| Compound | Functional | Remark | Result |
|---|---|---|---|
| YNiSb (110) (F-43m) with a LaCuO3 (10-14) (R-3c) overlayer | r²SCAN+rVV10 | - | minimum distance across the interface d_min 1.98 angstrom; interface dipole (ID) 2.15 eV |
| WSi2/Si (100), with interfacial Se | r²SCAN with HSE06 band edges | this method failed its lab check | E_c − E_F at the interface 0.54 eV; E_F − E_v at the interface 0.57 eV |
| Be3Sn on top of HfO2 | r²SCAN | a learned potential made the glass | separated-electrode WF 4.149 eV; work of adhesion W_ad for rigid separation 2.505 J/m² |
| Nb3Pt/Si (100) | r²SCAN with HSE06 band edges | this method failed its lab check | E_c − E_F at the interface 0.36 eV; E_F − E_v at the interface 0.76 eV |
| HfO2 (110) (Fm-3m) deposited on Ca2SiO4 (010) (Pnma) | r²SCAN+rVV10 with HSE06 band edges | - | valence band offset E_v(HfO2) − E_v(Ca2SiO4) 0.63 eV; conduction band offset E_c(HfO2) − E_c(Ca2SiO4) 0.13 eV |
| Fd-3m Ge(110) on Pnma Sb2Se3(100) | r²SCAN+rVV10 | - | work per unit area to separate the interface into two free surfaces 0.77 J/m²; minimum distance across the interface d_min 2.40 angstrom; interface dipole (ID) 0.42 eV |
| PtSn2/CdZnTe2 (001) | r²SCAN | - | interfacial energy σ 0.40 J/m² |
| RhGe/AlSb (001) | r²SCAN | - | interfacial energy σ 0.26 J/m² |